DFT results

r2SCAN+rVV10 gives the (112̄0) surface plane of ordered Cd₀.₅Zn₀.₅Te₀.₅Se₀.₅ [R3m, rhombohedral] (outermost layer CdZnTeSe, subsurface CdZnTeSe) a surface energy of 0.5 J/m2.
r2SCAN gives Sr₄Mg₃Ag [P4/mmm, tetragonal] a nearest neighbours (Sr–Ag) of 3.45 Å and a nearest neighbours (Sr–Mg) of 3.59 Å.
r2SCAN predicts that the (011̄2) surface plane of Ca₂Hf₇O₁₆ [R3̄, rhombohedral] (outermost layer O, subsurface O, O, Hf and Ca, from the bulk band edges) has an electron affinity of 2.3 eV.
DD-RSH-CAM predicts that Al on the Sn site in kesterite AgCuZnSnSe₄ has a transition level above valence band (0/-1) of 0.03 eV and a transition level below conduction band (0/-1) of 1.03 eV.